{"formula": "P2S7", "sg": "P21/c", "case": "Cl on S's site, site 4e at 0.45 0.1 0.62", "xc": "HSE06", "remark": "further charges may be stable", "(-/+) defect level above the top of the valence band [eV]": 1.80, "(-/+) defect level below the bottom of the conduction band [eV]": 1.16}
{"formula": "monoclinic Zr₃O₃N₂", "sg": "Cm, monoclinic", "case": "vacant O site, Wyckoff site 2a, x = 0.9, y = 0, z = 0.55", "xc": "DD-RSH-CAM", "remark": "further charges may be stable", "(+/2+) defect level above the top of the valence band [eV]": 2.72, "(+/2+) defect level below the bottom of the conduction band [eV]": 1.87, "(0/+) defect level above the top of the valence band [eV]": 3.38, "(0/+) defect level below the bottom of the conduction band [eV]": 1.21}